Calculated properties

Within GGA-PBEsol, Be2SSe [I-42d] (remark: doubtful) is found to have an electron effective mass of 0.35 m_e.

Mg2Ge3O8 [C2/m] was studied in rigid-ion Morse (force field), where its bulk modulus equals 160 GPa.

Pb2SeTe [Pmm2] (+1.6% uniaxial strain along [010]) was studied in r²SCAN, where its volume equals 33 Å³/atom.

Within GGA-PBEsol, YScAlN3 [P3m1] (-1% [0001] uniaxial strain) (remark: doubtful: the gap is so narrow that the bands may be inverted) is found to have a hole mass (harmonic mean over directions) of 0.431 m_e.